formula  symmetry  system  theory  off-center displacement of Ba [Å]
ZnInGaO₄ (zinc indium gallium oxide)  R3m  barium replacing indium (BaIn), ordered structure, -1 charge state  DFT-r2SCAN  0.35